Computed values

- amorphous mixed oxide of indium, gallium and zinc in the atomic proportions 2:3:1, O atom (bonded to 2 In and 2 Ga; to 1 In and 2 Ga without the defect; 3.60 Å from the defect) at interstitial H (charge +1; as a hydroxyl; nearest metals Ga at 2.5 Å, Ga at 2.6 Å, Ga at 2.6 Å, Zn at 2.7 Å and In at 2.8 Å): DFT (r2SCAN) (remark: such values missed their lab check; a learned potential made the glass; the sign means little, as η is near 1) ¹⁷O NMR quadrupolar coupling parameter C_Q 2.70 MHz, quadrupolar asymmetry 0.95